{"formula": "free-standing rs-MgO(100) (bulk space group Fm-3m, thickness of 7 cation layers)", "case": "3×3 cell, bare, doped with 1 Zn for Mg per 79 Å² cell, dopants in the outermost cation layer", "xc": "r²SCAN+rVV10", "remark": "not checked against measurements", "mean bond-vector displacement upon doping in cation plane 7 from the face nearest the dopants [angstrom]": 0.00}
{"formula": "Ru–ring bond cleavage in adsorbed Ru(cyclo[C(CHCH3)CHCHCHCHCH]) on Ru(10-11), giving Ru* and cyclo[C(CHCH3)CHCHCHCHCH]*", "xc": "harmonic transition-state theory on RPBE//rev-vdW-DF2", "remark": "an adsorbate's ring lies on the surface, and has nearly left its metal; close to its periodic image, so may depend on the cell's size", "log₁₀ of the forward rate constant kf (s⁻¹) at 200 °C": -0.6, "log₁₀ of the forward rate constant kf (s⁻¹) at 300 °C": 1.7, "log₁₀ of the forward rate constant kf (s⁻¹) at 400 °C": 3.3}